ordered WS<sub>1.5</sub>Te<sub>0.5</sub> (P2/m), V<sub>S</sub> (q = 0) (site 2 of 3), 24 atoms/cell; r²SCAN+D3(BJ); average outward breathing displacement of the defect's nearest neighbours -0.051 Å; maximum change in position of a host atom 0.074 Å
ordered Cd<sub>0.875</sub>Zn<sub>0.125</sub>Se (Cm), V<sub>Se</sub> (q = 0) (site 8 of 8), 32 atoms/cell; HSE06; average outward breathing displacement of the defect's nearest neighbours -0.266 Å; maximum change in position of a host atom 0.724 Å
ZrTiSi (P31m), neutral Si-on-Ti antisite, 27-atom cell; r2SCAN; average outward breathing displacement of the defect's nearest neighbours 0.000 Å; maximum change in position of a host atom 0.093 Å
Cu<sub>3</sub>SrO<sub>4</sub> (P4/mmm), V<sub>Sr</sub> (q = 0), 32 atoms/cell; PBEsol; average outward breathing displacement of the defect's nearest neighbours 0.124 Å; maximum change in position of a host atom 0.168 Å
Al<sub>2</sub>In<sub>3</sub>NP<sub>4</sub> (Cm), V<sub>In</sub> (q = 0) (next to 4 P), 30 atoms/cell; r2SCAN; average outward breathing displacement of the defect's nearest neighbours -0.423 Å; maximum change in position of a host atom 1.170 Å
BN (P-6m2), V<sub>B</sub> (q = 0) (site 2 of 2), 48 atoms/cell; r²SCAN+rVV10; average outward breathing displacement of the defect's nearest neighbours 0.066 Å; maximum change in position of a host atom 0.066 Å
ZnBeTe<sub>2</sub> (P-4m2), V<sub>Zn</sub> (q = 0), 32 atoms/cell; r2SCAN; average outward breathing displacement of the defect's nearest neighbours -0.120 Å; maximum change in position of a host atom 0.151 Å
MoMgF<sub>6</sub> (R-3), V<sub>Mg</sub> (q = 0), 32 atoms/cell; PBEsol; average outward breathing displacement of the defect's nearest neighbours 0.148 Å; maximum change in position of a host atom 0.236 Å